| formula | symmetry | case | method | remark | result | measured |
|---|---|---|---|---|---|---|
| B20 MnSi | - | [110] axis strained uniaxially by -2.4% | DFT (PBEsol) | - | density 6.251 g/cm³; mean distance to the nearest neighbour 2.252 Å; shortest distance from Si to its first shell of neighbours 2.237 Å; longest distance from Si to its first shell of neighbours 2.777 Å; mean transverse strain 0.540 % | unstrained MnSi (P213): density = 5.9 g/cm³ (288 K) |
| Ta2ZnSn | Pmmm | - | DFT (PBE) | - | density 12.47 g/cm³; mean distance to the nearest neighbour 2.837 Å; lattice constant a 2.914 Å; lattice constant b 4.321 Å; lattice constant c 5.774 Å; mean distance from the Sn site to its 12 nearest neighbours 2.969 Å | - |
| Cr2MnFe | P4/mmm | - | DFT (PBE) | doubtful | density 7.882 g/cm³; mean distance to the nearest neighbour 2.449 Å; lattice constant a 2.856 Å; lattice constant c 5.546 Å; mean distance from the Cr site to its 8 nearest neighbours 2.450 Å | - |
| rhombohedral CdHgSe2 | R3m | - | r2SCAN meta-GGA | - | density 6.673 g/cm³; mean distance to the nearest neighbour 2.666 Å; lattice constant a 4.364 Å; lattice constant c 21.32 Å; shortest distance from Hg to another atom 2.677 Å | - |